Computed values

wurtzite GaN, Hf_Ga defect, charge +1, atom: N with 3 Ga at 1.97 Å and 1 Hf at 2.04 Å, 2.0 Å from the defect by DFT (r2SCAN) → Bader charge of N (ground state) -1.65 e, change in the Bader charge of N (from the perfect crystal) -0.04 e
amorphous SiO₂ after drying, with 1.4 free OH/nm² and exposed, strained Si centers, N atom (in C9H17N2Zr; bonded to 2 C and Zr; N-C 1.44 to 1.46 Å, N-Zr 2.05 Å) of reacted ZrCp(NMe2)3 (split into C9H17N2Zr (on O) and C2H6N (on Si)), coverage 0.69 per nm² by r2SCAN on r2SCAN+rVV10 geometries (remark: one small patch, and a learned potential made the glass; the surface is metastable, as it has a lower form; other products may be lower) → Bader charge of N (ground state) -1.28 e, Bader charge of N (with the core hole, counting its charge) -1.21 e, adsorbate's gain of Bader electrons with the core hole (which overstates the charge transfer) 0.11
Si₃N₄(0001) (β phase, NH₂: 6.0 nm⁻², NH: 6.0 nm⁻²), surface N atom (bonded to 2 H, and to O of the adsorbate; accepting an H bond from N; 0.6 Å above the adsorbate-free surface's top heavy atom) beside reacted atomic O (turned into H2NO (with NH2 from the slab, on Si)), coverage 0.67 per nm² by r2SCAN on r2SCAN+rVV10 geometries (remark: other products may be lower) → Bader charge of N (ground state) -0.63 e
NH₂/H-terminated AlN(101̄0) (one NH₂ on each top-layer Al, one H on each top-layer N), surface N atom (bonded to 3 Al, and to Hf of the adsorbate; 1.8 Å below the adsorbate-free surface's top heavy atom) beside the adsorbed product of the step N-H* + N-Hf(NH2)3* → (N)2Hf(NH2)2* + NH3 (earlier: HfCl4 binds at N-H and loses Cl as HCl, then NH3 replaces the grafted group's Cl with NH2, releasing HCl (three times)), coverage 1.08 per nm² by r2SCAN on r2SCAN+rVV10 geometries (remark: the product may have lower forms) → Bader charge of N (ground state) -2.26 e, Bader charge of N (with the core hole, counting its charge) -1.70 e